formula, space group, functional, shear modulus [GPa], Young's modulus [GPa], Poisson ratio, density [g/cm³], hydrostatic bulk modulus [GPa], universal anisotropy index
V6FeCo, P4/mmm, DFT-r2SCAN, 77.6, 201, 0.29, 7.02, 161, 0.48